{"compound": "Cd2PbS3", "space_group": "Imm2", "system": "under uniaxial strain of +4.5% in the [001] direction", "method": "MACE-MPA-0 (machine-learned potential)", "E_strain [meV atom⁻¹]": 2.826, "uniaxial stress (tension positive) [GPa]": 0.771}
{"compound": "In2NiPd", "space_group": "P4/mmm", "method": "r2SCAN", "remark": "without LO-TO splitting", "top zone-centre optical mode [cm^-1]": 190}
{"compound": "Hf2Sn", "space_group": "Cmmm", "method": "PET-OMat-S (machine-learned potential)", "E_form [eV atom⁻¹]": -0.30}
{"compound": "AuP3Si2Sr", "space_group": "P21/m", "method": "PBEsol", "remark": "doubtful", "static εr": 19.0}
{"compound": "BiNa2SeTe3Y", "space_group": "Pm", "method": "HISS", "calculated bandgap [eV]": 2.31}
{"compound": "S2Sb2Te", "space_group": "R-3m", "system": "-1.5% equibiaxial strain in (0001)", "method": "r2SCAN+D4", "E_strain [meV atom⁻¹]": 3.734, "mean in-plane stress σ∥ (positive = tensile) [GPa]": -1.506}
{"compound": "HfO6Pb2Ti", "space_group": "Imm2", "method": "PBEsol", "volume [Å3/atom]": 14.0}
{"compound": "Co2SbSiY", "space_group": "I4mm", "method": "SevenNet-l3i5 (machine-learned potential)", "lowest zone-centre optic mode frequency (negative when imaginary) [cm^-1]": 112.0}
{"compound": "NTi", "method": "rSCAN", "density of states N(E) averaged over approximately EF ± 0.2 eV [states/eV per atom]": 0.404, "average electron speed at the Fermi level [10⁵ m/s]": 7.329, "directionally averaged bare plasma frequency [eV]": 7.868, "direction-averaged ρλ [10⁻¹⁶ Ω m²]": 6.032, "measured": "plasma energy 7 eV"}
{"compound": "Ag2Ga2S3Te", "space_group": "C2", "system": "-3% equibiaxial strain in (001)", "method": "HSE06", "remark": "without LO-TO splitting", "top zone-centre optical mode [cm^-1]": 364}
{"compound": "FePTe", "space_group": "P21/c", "method": "HSE06", "calculated bandgap [eV]": 1.87}
{"compound": "GaIn2N3", "space_group": "P-3m1", "system": "under uniaxial strain of -1.5% in the [0001] direction", "method": "r2SCAN", "lowest zone-centre optic mode frequency (negative when imaginary) [cm^-1]": 87.64, "lattice thermal conductivity at room temperature, averaged over x, y and z [W/mK]": 4.868, "κph(300 K) perpendicular to the c axis [W/mK]": 4.632, "c-axis phonon thermal conductivity κph at room temperature [W/mK]": 5.340, "orientation-averaged phonon thermal conductivity at room temperature for isotopically pure material [W/mK]": 4.875}
{"compound": "Al4CdP4Se", "space_group": "R3m", "method": "r2SCAN", "average electron effective mass [m₀]": 0.35}
{"compound": "Cd4MgS2Se3", "space_group": "Imm2", "system": "under biaxial strain of +3% in the (001) plane, other dimensions fixed", "method": "PBEsol", "remark": "doubtful", "ε∞ (isotropic average)": 6.766, "n∞ (orientational average)": 2.601}
{"compound": "Cu2SnTe3", "space_group": "Imm2", "system": "+1% equibiaxial strain in (010)", "method": "r2SCAN+SOC", "calculated bandgap [eV]": 0.00}
{"compound": "TiVS3Se", "space_group": "Cm", "method": "rVV10", "calculated bandgap [eV]": 0.00}